[r2SCAN meta-GGA] AlGa3SbP3 (space group R3m), at the lattice parameters of AlGa3AsP3: electron effective mass = 0.23 electron masses
[DFT (PBEsol)] GeAsSe, sheet, +1% biaxial strain in its plane: ionization energy = 5.7 eV
[DFT (PBE)] ordered Sc0.5Ga0.5N (space group I4_1/amd): volume = 11 Å³ per atom
[MACE-MPA-0 (machine-learned potential)] V3Mn3Sn2 (space group Pm), at 5 GPa: volume = 14 Å³ per atom
[DFT (PBEsol)] BaSrTi2O6 (space group Cm), under biaxial strain of -1% in the (001) plane: lattice constant a = 5.523 Å, lattice constant b = 5.514 Å, lattice constant c = 7.981 Å, density = 5.694 g/cm³, mean distance to the nearest neighbour = 2.066 Å, shortest distance from Sr to its first shell of neighbours = 2.676 Å
[DFT (PBE)] CdMn3Se4 (space group P3m1): magnetic moment = 1.9 μB per atom
[PET-MAD-S 1.6 (machine-learned potential)] ZnGa2S4 (space group Aem2): formation energy = -0.9 eV per atom
[DFT (PBE)] ZrSiO4 (space group Pmc2_1): density = 2.884 g/cm³, mean distance to the nearest neighbour = 1.759 Å, lattice constant a = 5.990 Å, lattice constant b = 8.289 Å, lattice constant c = 4.251 Å, mean distance from the Zr site to its 4 nearest neighbours = 2.037 Å; vs observed: ZrSiO4 (phase not stated): density = 4.7 g/cm³